Computed values

Formula & Space group & System & Method & Remark & Result \\
\hline
Mn1 S4 Ti1 V1(010) & Cm & 8.1 Å thick layer & PBEsol & doubtful & average nearest-neighbor distance ⟨d$_{NN}$⟩ 2.265 Å; slab thickness d between the centres of the outermost atoms 7.776 Å; min. internuclear distance 2.160 Å \\
Al1 Cu3 La2(10$\bar{1}$0) & P6$_3$/mmc & 9.6 Å thick layer & r2SCAN & - & average nearest-neighbor distance ⟨d$_{NN}$⟩ 2.676 Å; slab thickness d between the centres of the outermost atoms 8.242 Å; min. internuclear distance 2.472 Å \\
C2 N1 Zr3 & - & thin (10$\bar{1}$0)-oriented layer, approximately 8 Å thick, {211} in cubic notation, with silicon replacing the outermost carbon & PBEsol & - & average nearest-neighbor distance ⟨d$_{NN}$⟩ 2.275 Å; out-of-plane distance between the outermost atoms 8.736 Å; substituent–host NN distance in the slab 2.766 Å \\
Mg1 Rh5 Ta4(110) & P4/mmm & 8.2 Å thick layer & r2SCAN & - & average nearest-neighbor distance ⟨d$_{NN}$⟩ 2.642 Å; slab thickness d between the centres of the outermost atoms 6.941 Å; min. internuclear distance 2.547 Å \\
Cr2 Mn1(11$\bar{2}$0) & P$\bar{3}$m1 & 9.8 Å thick layer & r2SCAN & - & average nearest-neighbor distance ⟨d$_{NN}$⟩ 2.354 Å; slab thickness d between the centres of the outermost atoms 7.787 Å; min. internuclear distance 2.333 Å \\
WMo2O8 & P-3m1 & sheet, 2 layers & r2SCAN+rVV10 & - & average nearest-neighbor distance ⟨d$_{NN}$⟩ 1.788 Å; out-of-plane distance between the outermost atoms 13.02 Å; average spacing between adjacent layers 6.050 Å \\
Ag1 Cs2 I6 La1(10$\bar{1}$0) & P$\bar{3}$m1 & 21.7 Å thick layer & PBEsol & - & average nearest-neighbor distance ⟨d$_{NN}$⟩ 3.225 Å; slab thickness d between the centres of the outermost atoms 19.52 Å; min. internuclear distance 2.919 Å \\
Zn4Ga5Al2 & C2/m & (100) surface, 10.4 Å film & PBEsol & - & average nearest-neighbor distance ⟨d$_{NN}$⟩ 2.629 Å; slab thickness d between the centres of the outermost atoms 9.097 Å; min. internuclear distance 2.526 Å \\